Calculated properties

| crystal | space group | system | method | remark | result |
|---|---|---|---|---|---|
| Mn3Ru2CoAs3 | Amm2 | (010) surface, 11.0 Å film | r2SCAN | - | density of states within about 0.2 eV of the Fermi level 0.393 states/eV per atom; spin polarisation near the Fermi level 5.79 %; largest spin moment on one atom 4.075 μB |
| Cr3CN | Cmcm | (110) surface, 5.3 Å film | HSE06 | - | density of states within about 0.2 eV of the Fermi level 0.421 states/eV per atom |
| Mn4AlSnC2 | P-6m2 | (11-20) surface, 4.4 Å film | HISS | not the ground state | density of states within about 0.2 eV of the Fermi level 0.157 states/eV per atom; spin polarisation near the Fermi level 59.32 %; largest spin moment on one atom 3.319 μB |
| Sc4FeRh3 | I4/mmm | (100) surface, 4.5 Å film | PBEsol | - | density of states within about 0.2 eV of the Fermi level 1.226 states/eV per atom; spin polarisation near the Fermi level -47.18 %; largest spin moment on one atom 2.022 μB |
| Sc4GaGeC2 | P-6m2 | (11-20) surface, 6.5 Å film | r2SCAN+SOC | doubtful | density of states within about 0.2 eV of the Fermi level 0.372 states/eV per atom |
| Au3CuIn | P21/c | (001) surface, 16.6 Å film | r2SCAN+SOC | doubtful | density of states within about 0.2 eV of the Fermi level 0.283 states/eV per atom |
| Pt3In | I4/mmm | (100) surface, 6.1 Å film | PBEsol | - | density of states within about 0.2 eV of the Fermi level 0.883 states/eV per atom |
| MgIrZn | - | (110) film, about 9 Å thick, with In for the outermost Mg | HISS+SOC | - | density of states within about 0.2 eV of the Fermi level 0.364 states/eV per atom |
| Ti2Al3 | - | (100)-oriented slab, about 8 Å thick ({110} on the underlying cubic axes), with Ge for the outermost Al | r2SCAN | - | density of states within about 0.2 eV of the Fermi level 0.689 states/eV per atom |
| Zr2Ni2Ag | P4/mbm | (100) surface, 10.5 Å film | EV93 | doubtful: the average over energy may be far from the value at the Fermi level itself, and can even change the other way | density of states within about 0.2 eV of the Fermi level 0.761 states/eV per atom |
| Ti3InN | C2/m | (010) surface, 6.2 Å film | r2SCAN | - | density of states within about 0.2 eV of the Fermi level 0.891 states/eV per atom |
| MgNi4As2 | P42/mnm | (001) surface, 9.1 Å film | PBEsol | - | density of states within about 0.2 eV of the Fermi level 0.746 states/eV per atom |
| BaPdAg2In4 | R-3m | (10-10) surface, 6.7 Å film | PBEsol | - | density of states within about 0.2 eV of the Fermi level 0.451 states/eV per atom |
| Rh5Al | Cmmm | (100) surface, 11.3 Å film | BEEF-vdW | - | density of states within about 0.2 eV of the Fermi level 1.349 states/eV per atom |
| MgSc2Pd4Sn | R-3m | (11-20) surface, 11.4 Å film | vdW-DF2 | - | density of states within about 0.2 eV of the Fermi level 0.562 states/eV per atom |
| Pt2Ni5 | C2/m | (001) surface, 11.3 Å film | PBEsol | - | density of states within about 0.2 eV of the Fermi level 1.688 states/eV per atom; spin polarisation near the Fermi level -63.88 %; largest spin moment on one atom 0.840 μB |
| CuZn2Al | I4/mmm | (100) surface, 7.5 Å film | r2SCAN+D4 | doubtful | density of states within about 0.2 eV of the Fermi level 0.433 states/eV per atom |
| Cu3Au-type PtCu3 | - | (311) surface, 6.6 Å film | vdW-DF3-opt2 | - | density of states within about 0.2 eV of the Fermi level 0.402 states/eV per atom |
| ZrNi5B2 | Immm | - | PBEsol | - | density of states within about 0.2 eV of the Fermi level 0.428 states/eV per atom; shear modulus (Hill average) 117.1 GPa; Young's modulus (Hill average) 302.4 GPa; Poisson's ratio (Hill average) 0.291; longitudinal speed of sound in a polycrystal 6.979 km/s; transverse speed of sound in a polycrystal 3.786 km/s |
| HfCoAl2 | Cmcm | (001) surface, 16.5 Å film | HSE06 | - | density of states within about 0.2 eV of the Fermi level 0.262 states/eV per atom |
| TiPd7 | I4/mmm | (100) surface, 3.9 Å film | PBEsol | - | density of states within about 0.2 eV of the Fermi level 1.010 states/eV per atom |
| Mg3ZrPt2 | Pmc21 | (110) surface, 3.7 Å film | r2SCAN | - | density of states within about 0.2 eV of the Fermi level 0.491 states/eV per atom |
| V3Se4 | P63/m | (0001) surface, 6.6 Å film | r2SCAN | - | density of states within about 0.2 eV of the Fermi level 0.835 states/eV per atom |
| Ir4Cu | I4/m | (101) surface, 9.6 Å film | r2SCAN | - | density of states within about 0.2 eV of the Fermi level 0.922 states/eV per atom |